DFT results

Crystal	Space group	Case	Functional	Remark	Result
Mg2ZnSSe2	Cmc21	(100) surface, 12.3 Å film	HISS+SOC	doubtful: it includes the strain energy of another functional's geometry	γ_surf 0.52 J/m²
Co₃CuS₈	R-3, #148	Co-site Ni, 1 in every 6 substituted	PBEsol+DMFT	-	maximum dynamically screened moment of a d shell in the paramagnetic state 0.449 μ_B; instantaneous d-shell moment (maximum over sites) 1.420 μ_B
Sr2Zn2P3	P-1	Pb substituting for P (4-fold site), 1 in 12	DFT (PBEsol)	-	ΔE_sub 2.35 eV
Hf₂NbC₃(001) surface	I4/mmm, #139	t_film = 20.4 Å	DFT (PBEsol)	-	density of states N(E) averaged over approximately E_F ± 0.2 eV 0.228 states/eV per atom
HfCrN	P4/nmm, #129	-	r2SCAN meta-GGA	-	average volume per atom 11.8 A^3/atom
NiAu₄Zn₃	P4/mmm, #123	neutral Au vacancy (next to 6 Au and 8 Zn), 32-atom supercell, elemental reference states	HSE06 hybrid DFT	doubtful: it includes the strain energy of another functional's geometry	defect formation energy 0.62 eV
K₂FeGeTe₄	I-42m, #121	-	r2SCAN meta-GGA	-	lattice parameter a 8.593 Å; unit-cell edge length c 7.121 Å
CrAl₂(001) surface	I4₁/amd, #141	t_film = 17.3 Å	HISS	-	work function Φ 4.52 eV
Ca₂Ni(001) surface	Cmcm, #63	t_film = 4.0 Å	r2SCAN meta-GGA	-	γ_surf 0.70 J/m²
SrPt₂GaAl(100) surface	I-4m2, #119	t_film = 4.2 Å	r2SCAN meta-GGA	-	γ_surf 1.14 J/m²
Co₂Al(100) surface	Cmmm, #65	t_film = 8.0 Å	r2SCAN meta-GGA	-	total magnetic moment per atom 0.89 Bohr magnetons per atom
LiAgHgBr₄	I-4, #82	-	r2SCAN meta-GGA	-	c33 15.33 GPa; c44 6.04 GPa; Li₂HgBr₄–Ag₂HgBr₄ mixing energy (I-4 endmembers as reference) 0.873 meV per atom; Poisson's ratio from the Hill-averaged bulk and shear moduli 0.367; longitudinal sound velocity v_l (polycrystalline) 1.981 km s⁻¹; polycrystalline shear wave velocity 0.907 km s⁻¹
HfSnPt2Se8	C2/m	neutral Hf-on-Pt antisite, 24-atom cell, from the pure elements	HSE06 hybrid DFT	doubtful: it includes the strain energy of another functional's geometry	defect formation energy -2.04 eV
Y2AuZn3Ga4	C222	Cd substituting for Ga (site 1 of 3), 1 in 12	DFT (PBEsol)	-	ΔE_sub 0.41 eV
ZnCd4S3Se2	Immm	-	DFT (PBEsol)	doubtful: the cell and its end members may not have kept one structure	Cd₅S₃Se₂–Zn₅S₃Se₂ mixing energy (Immm endmembers as reference) 16.17 meV per atom
CaAg₂Zn₂	I4/mmm, #139	-	DFT (PBEsol)	-	density of states N(E) averaged over approximately E_F ± 0.2 eV 0.439 states/eV per atom